A nearest-neighbor V_Ge–F_i pair in diamond-cubic germanium (Fd-3m) (-3 charge state, lattice parameters fixed at experimental values) was studied in DFT-r2SCAN, where its 2-atom average of the Ge net atomic charge (Bader) at 4.2 Å from the defect center equals -0.01 e, its net atomic charge from Bader analysis for one Ge atom 4.4 Å from the center of the defect equals -0.05 e and its 2-atom average of the Ge net atomic charge (Bader) at 4.5 Å from the defect center equals -0.04 e.
F on O's site next to a vacancy of O in α-quartz GeO2 (P3121) (charge +1) was studied in DFT-r2SCAN, where its net atomic charge from Bader analysis for one Ge atom 3.3 Å from the center of the defect equals 2.56 e, its net atomic charge from Bader analysis for one O atom 3.4 Å from the center of the defect equals -1.24 e, its net atomic charge from Bader analysis for one O atom 3.5 Å from the center of the defect equals -1.25 e, its net atomic charge from Bader analysis for one O atom 3.7 Å from the center of the defect equals -1.23 e, its net atomic charge from Bader analysis for one O atom 4.0 Å from the center of the defect equals -1.23 e and its net atomic charge from Bader analysis for one O atom 4.1 Å from the center of the defect equals -1.27 e.